First-principles data

1. Ta₄SrO₁₁ (P6₃22, hexagonal), Ag replacing Ta (site 1 of 2), 1 in every 8 substituted: GGA-PBEsol substitutional energy 12.82 eV
2. CaFe2Si2 (I4/mmm), (101) surface, 7.2 Å film: HSE06 hybrid DFT calculated E_gap 0.00 eV
3. MoRh4 (I4/m): r2SCAN meta-GGA E_f -0.14 eV atom⁻¹
4. AlPt₂Mn (P4/mmm, tetragonal), (110) surface plane, 4.0-Å-thick slab: DFT-LDA (remark: not the ground state; doubtful) near-E_F spin polarization -19.57 %
5. V₄N₂PAs (P6̄m2, hexagonal), O replacing N, 1 in every 8 substituted: PBEsol+DMFT largest long-lived d-shell local moment in the paramagnetic state 0.400 μ_B, maximum equal-time d-shell moment 1.870 μ_B
6. Ta4CuTe4Se4 (F-43m), neutral Se-on-Te antisite, 52-atom cell, from the pure elements: GGA-PBEsol ΔE_f -0.40 eV
7. TiZrHf₂O₈ (P4̄2m, tetragonal), Nb replacing Ti, 1 in every 4 substituted: rev-vdW-DF2 calculated largest spacing between adjacent energy levels near the Fermi level 3.283 eV, calculated highest occupied to lowest unoccupied eigenvalue gap 0.109 eV
8. GaPd₂Sc₂ (Immm, orthorhombic), (001) surface plane, 11.5-Å-thick slab: r2SCAN meta-GGA DOS within ~0.2 eV of E_F 0.601 states/eV per atom
9. PdHf₆As₂ (P31m, trigonal): r2SCAN meta-GGA DOS within ~0.4 eV of E_F 0.555 states/eV per atom
10. wolframite-type ScNbO4 (P2/c), Pb substituting for Sc, 1 in 4: PET-OMat-S (machine-learned potential) substitutional energy 7.26 eV
11. BiSrAsO₅ (P1̄, triclinic), neutral Sr vacancy defect, 32-atom cell, chemical potentials of the pure elements: r2SCAN meta-GGA ΔE_f 11.02 eV
12. Ru₃V₂ (I4/mmm, tetragonal), Mn replacing vanadium, 1 in every 10 substituted: r2SCAN meta-GGA DOS within ~0.4 eV of E_F 0.742 states/eV per atom, near-E_F spin polarization 7.24 %, total spin moment per cell 4.58 μ_B, max. atomic spin moment m_s 3.658 μ_B
13. Bi₃CuO₆ (P2/m, monoclinic): r2SCAN+D4 calculated E_g^dir 0.800 eV
14. HgAg₂GeSe₂Te₂ (C2, monoclinic), Na replacing Ag, 1 in every 8 substituted: GW (G₀W₀@HSE06) calculated largest spacing between adjacent energy levels near the Fermi level 0.539 eV, calculated highest occupied to lowest unoccupied eigenvalue gap 0.539 eV
15. FrRb2Br3 (P-3m1), (10-10) surface, 8.6 Å film: SG4 ionization energy 4.78 eV
16. RhCa₂N₂ (I4/mmm, tetragonal), (001) surface plane, 6.1-Å-thick slab: HSE06 hybrid DFT (remark: doubtful: it includes the strain energy of another functional's geometry) γ_surf 0.83 J/m²